Simulation summary

r2SCAN run on Al2BP2As in P3m1, -0.5% biaxial strain in the (10-10) plane (remark: without LO-TO splitting) finished: ω_max(Γ) = 705 1/cm
PBEsol run on monoclinic PbZrO3 in P21/m, no. 11, under 12 GPa pressure finished: computed E_g = 2.58 eV
rVV10 run on Sn5GeSi3C in Cm finished: electronic DOS in a window of about ±0.2 eV centered on the Fermi energy = 0.065 states/eV per atom
MACE-MPA-0 (machine-learned potential) run on Mg2ScCu in F-43m finished: G_VRH = 30.53 GPa, Young's modulus E in the Hill approximation = 77.59 GPa, single-crystal elastic constant C11 = 80.84 GPa, single-crystal elastic constant C12 = 44.19 GPa, single-crystal elastic constant C44 = 42.98 GPa, Poisson's ratio (Voigt–Reuss–Hill average) = 0.271
r2SCAN run on cubic Co3CuN in Pm-3m, no. 221 finished: wavenumber of the lowest-lying optical phonon at the Brillouin zone centre (negative if imaginary) = 163.8 1/cm
r2SCAN run on monoclinic CrCoNi3 in Cm, no. 8 (remark: doubtful: the cells may be in different spin or electronic states, so their differences needn't come from the stated change) finished: magnetic moment per atom = 1.05 μB per atom
r2SCAN+rVV10 run on tetragonal Sr2MnO2Cl2 in I4/mmm, no. 139, -0.8% uniaxial strain parallel to [001] finished: largest local spin magnetic moment μ_spin = 4.214 μ_B, total energy per atom referenced to zero strain = 0.278 meV per atom, tension-positive uniaxial stress = -0.714 GPa
PET-OMAD-S (machine-learned potential) run on hexagonal Ti2Pd2InGa in P-6m2, no. 187 finished: single-crystal elastic constant C44 = 27.45 GPa, Poisson's ratio (Voigt–Reuss–Hill average) = 0.351, longitudinal sound speed in the polycrystalline material = 4.831 km/s, transverse elastic wave velocity in the polycrystal = 2.317 km/s, elastic-constant Debye temperature T_D = 308.8 K
BLYP+SOC run on tetragonal CuIn2PSe2 in I-4m2, no. 119, under 2 GPa pressure finished: cell volume per atom = 26.4 Å³/atom
HSE06 run on CdZn3SeTe3 in Pmm2 finished: computed smallest direct gap = 1.894 eV
HSE06 run on Zr6PtSi2 in P-62m finished: cell volume per atom = 19.9 Å³/atom
LDA run on cubic TaMnIrAl in F-43m, no. 216, +0.75% uniaxial strain parallel to [111] finished: total energy per atom referenced to zero strain = 0.792 meV per atom, tension-positive uniaxial stress = 2.482 GPa
PBEsol run on trigonal Sr3Ti2ZrO9 in P-3m1, no. 164 finished: formation energy per atom = -3.31 eV/atom
optB88-vdW run on La2Co4ZnGe3 in P-4m2 (remark: doubtful: it includes the strain energy of another functional's geometry) finished: formation energy per atom = -0.48 eV/atom
PET-MAD-S 1.6 (machine-learned potential) run on Ac2Lu2Te5S in Cm finished: cell volume per atom = 32.9 Å³/atom
MACE-MPA-0 (machine-learned potential) run on CdSnGeZnO4 in Pm finished: cell volume per atom = 16.2 Å³/atom